{"compound": "elemental silicon (Si)", "system": "complex formed by Au on a lattice site and vanadium at an interstitial site, charge -1, spin 3/2, about C3v symmetry, nucleus: Si with 3 Si at 2.34 to 2.35 Å, 1 Au at 2.46 Å and 1 V at 2.72 Å, 2.72 Å from the atom with the most spin, mean of 3 alike", "method": "HSE06 hybrid DFT", "remark": "sensitive to the k-mesh; the isotropic part lacks core polarization", "²⁹Si isotropic hyperfine coupling constant [MHz]": 24.3, "anisotropic part b of the silicon-29 hyperfine interaction (where A∥ = a + 2b) [MHz]": 1.88}
{"compound": "3C-SiC", "space_group": "F-43m", "system": "Co on Si's site, 3C polytype, charge -1, spin 2, about D2d symmetry, nucleus: Si with 4 C at 1.88 to 1.89 Å, 6.16 Å from the atom with the most spin, mean of 4 alike", "method": "PBEsol on HSE06 geometries", "remark": "not a gapped ground state in this method; the isotropic part lacks core polarization", "²⁹Si isotropic hyperfine coupling constant [MHz]": -0.44, "anisotropic part b of the silicon-29 hyperfine interaction (where A∥ = a + 2b) [MHz]": -0.21}